Computed values

Hf3Se5Te [R3] | r²SCAN+D3(BJ) | mean electron mass: 0.47 electron masses
TaNbBi2O10 [Amm2] | DFT (LDA) | mean electron mass: 0.90 electron masses